Simulation summary

crystal; symmetry; method; 4d orbital population per Ag atom (occupied states); normalized first moment of the occupied Ag 4d projected density of states about E_F [eV]; 6s orbital population per Bi atom (occupied states); normalized first moment of the occupied Bi 6s projected density of states about E_F [eV]; 6p orbital population per Bi atom (occupied states); 5s orbital population per In atom (occupied states)
Ag4Bi3InS8; R-3m; r2SCAN; 9.9; -3.44; 2.0; -10.47; 2.2; 1.0